vdW-DF3-opt2 predicts that AgBrCl (space group P21/m) (+1% uniaxial strain along [010]) has a N(E) within ~0.2 eV of EF of 0.714 states/eV per atom. GGA-PBEsol predicts that V2AuC (space group R3m) has a lowest optical phonon frequency at Γ (imaginary shown as negative) of 103.3 cm⁻¹, an ab-plane electron-phonon resistivity at 300 K of 18.89 μΩ-cm, a phonon-limited electrical resistivity ρc at 300 K of 26.03 μΩ-cm, a λep of 0.286 and a mean free path of electrons at 300 K of 6.334 nm. PET-OMat-S (machine-learned potential) predicts that Ti2MoCu (space group P4/mmm) has a cell volume per atom of 15 Å³ per atom. DD-r2SCANH predicts that ordered In0.5Al0.5MoO4 (space group P-3m1) has a theoretical electronic band gap of 5.2 eV. LDA gives MnNi2 (space group Fd-3m) (remark: not the ground state) a magnetization M of 1.5 μ_B/atom. r²SCAN gives Ca6SeTe2S3 (space group C2) a theoretical electronic band gap of 2.0 eV. M06-HF gives ordered In0.25Al0.75As0.25Sb0.75 (space group R3m) a theoretical electronic band gap of 4.3 eV. HSE12s gives CaDyIr2Al (space group C2) a cell volume per atom of 20 Å³ per atom. PBEsol+D3(BJ) predicts that CsLiHgSe2 (space group I-4m2) has a theoretical electronic band gap of 1.0 eV. BEEF-vdW predicts that chromium diphosphide (space group P-6m2) (remark: without LO-TO splitting) has a maximum zone-center phonon frequency (no LO-TO splitting) of 515 cm⁻¹. r²SCAN predicts that AlGaAsSb (space group Cc) has an effective mass of electrons of 0.18 m₀. GGA-PBEsol predicts that ScInGa2N4 (space group R-3m) (+2.4% biaxial strain in the (0001) plane) has a relative change in the (0001) interplanar spacing of -1.121 %. GGA-PBEsol gives Ga3In2P4Sb (space group Imm2) (remark: without LO-TO splitting) a maximum zone-center phonon frequency (no LO-TO splitting) of 346 cm⁻¹. TASK gives potassium aurate(III) (space group C2/m) a theoretical direct band gap of 2.314 eV. r2SCAN+rVV10 predicts that ordered PdSe0.5S1.5 (space group P-3m1) (remark: doubtful: it includes the strain energy of another functional's geometry) has a heat of formation of -0.3 eV per atom. HSE06 predicts that ordered KCuSe0.25S0.75 (space group Imm2) has a cell volume per atom of 23 Å³ per atom. r²SCAN predicts that barium fluosilicate (space group R-3m) has a lowest optical phonon frequency at Γ (imaginary shown as negative) of -25.93 cm⁻¹, a mean high-frequency relative permittivity of 2.163, an orientationally averaged refractive index in the long-wavelength limit of 1.471 and a Δn (ne − no) of 0.025. GGA-PBEsol gives Ag7Sn (space group Fm-3m) a lowest optical phonon frequency at Γ (imaginary shown as negative) of 68.26 cm⁻¹. r2SCAN+SOC predicts that Mg3SnO (space group Pm-3m) has a cell volume per atom of 16 Å³ per atom. r²SCAN predicts that Zn4Se3SF4 (space group P1) has a highest Γ-point phonon frequency of the simulation cell of 515.5 cm⁻¹ and an excess enthalpy over a mechanical mixture of C2 ZnSeF and C2 ZnSF of 1.982 meV atom⁻¹. GGA-PBEsol predicts that ordered Si0.3Ge0.7 (space group R3m) (-2% (0001) biaxial strain) has a total energy per atom referenced to zero strain of 10.51 meV atom⁻¹ and an average in-plane stress (σxx + σyy)/2 (tensile > 0) of -3.980 GPa. HSE06+BSE predicts that RbO2Cl (space group Cmcm) (on the lattice of KO2Cl) has a binding energy of the first direct exciton of 3.129 eV and a lowest bright exciton energy of 3.885 eV. GGA-PBEsol predicts that SnHgS2 (space group P3m1) (uniaxial strain ε = +1% along [11-20]) (remark: doubtful: it relaxed to a cell whose proportions differ from the given one's by over 8%) has a total energy per atom referenced to zero strain of 0.560 meV atom⁻¹ and a uniaxial stress (+ tensile, − compressive) of 0.671 GPa. SevenNet-l3i5 (machine-learned potential) gives Fe4SbAs (space group Imma) (remark: doubtful: it relaxed to a cell whose proportions differ from the given one's by over 8%) a cell volume per atom of 15 Å³ per atom.